Simulation summary

* MgCu2SiTe2S2 in Pmn21: r2SCAN meta-GGA enthalpy of mixing ΔH_mix from the Pmn21 end members MgCu2SiS4 and MgCu2SiTe4 54.27 meV per atom